DFT results

Crystal & Case & Method & Remark & Thermodynamic threshold energy at 0 K [eV] \\
\hline
gas-phase dissociative ionization e⁻ + ScH(OiPr)2 → ScH(OiPr) + OiPr⁺ (rearranged) + 2 e⁻ & - & r2SCAN-D4//ωB97X-D3(BJ) & not checked against measurements & 10.62 \\
gas-phase dissociative ionization e⁻ + GaMe2(iPr-amd) → GaMe(iPr-amd) + CH3⁺ + 2 e⁻ & iPr-amd: N,N'-diisopropylacetamidinato & ωB97M-V//ωB97X-D3(BJ) & not checked against measurements & 13.10 \\
gas-phase dissociative ionization e⁻ + InCl2(hmds) → InCl(hmds) + Cl⁺ + 2 e⁻ & hmds: bis(trimethylsilyl)amido & ωB97M-V//ωB97X-D3(BJ) & not checked against measurements & 16.90 \\
the gas-phase dissociative ionization e⁻ + CoCp(CO)(py) → CoCp(py) + CO⁺ + 2 e⁻ & py: pyridine & r2SCAN-D4//ωB97X-D3(BJ) & not checked against measurements; the double hybrid and the other functionals disagree; a ground state's spin is unsure & 15.28 \\